dipolar dissociation (DD) channel e⁻ + CFCl2 → Cl⁻ + [CFCl]⁺ + e⁻ (gas phase) by ωB97M-V//ωB97X-D3(BJ) (remark: not checked against measurements) -> thermodynamic threshold energy at 0 K 9.02 eV
the gas-phase dissociative electron attachment e⁻ + BEtCl → BCl⁻ + C2H5 by B2GP-PLYP-D3(BJ)//ωB97X-D3(BJ) (remark: not checked against measurements) -> thermodynamic threshold energy at 0 K 2.75 eV
production of OCH2CF3⁻ plus InCl2 by dissociative attachment of a free electron to vapor-phase InCl2(OCH2CF3) by PBE0-D3(BJ)//ωB97X-D3(BJ) (remark: not checked against measurements) -> thermodynamic threshold energy at 0 K 0.56 eV
the gas-phase dissociative electron attachment e⁻ + Ru(allyl)Br → RuBr + allyl⁻ by r2SCAN-D4//ωB97X-D3(BJ) (remark: not checked against measurements) -> thermodynamic threshold energy at 0 K 2.85 eV
the gas-phase dissociative ionization e⁻ + Sb(NMe2)2 → Sb(NMe2) + NMe2⁺ + 2 e⁻ by B2GP-PLYP-D3(BJ)//ωB97X-D3(BJ) (remark: not checked against measurements; a ground state's spin is unsure; the ion is taken intact, though it has a lower isomer) -> thermodynamic threshold energy at 0 K 10.89 eV
gas-phase dissociative ionization e⁻ + Rh(acac)(CO) → Rh(CO)⁺ + acac + 2 e⁻, acac: acetylacetonato by B2GP-PLYP-D3(BJ)//ωB97X-D3(BJ) (remark: not checked against measurements) -> thermodynamic threshold energy at 0 K 11.47 eV
the gas-phase dissociative ionization e⁻ + Rh(Me-amd)(cod) → Rh(cod)⁺ + Me-amd + 2 e⁻, Me-amd: N,N'-dimethylacetamidinato, cod: 1,5-cyclooctadiene by PBE0-D3(BJ)//ωB97X-D3(BJ) (remark: not checked against measurements) -> thermodynamic threshold energy at 0 K 9.64 eV
gas-phase dissociative ionization e⁻ + BMeEt → BEt⁺ (rearranged) + CH3 + 2 e⁻ by ωB97M-V//ωB97X-D3(BJ) (remark: not checked against measurements) -> thermodynamic threshold energy at 0 K 11.69 eV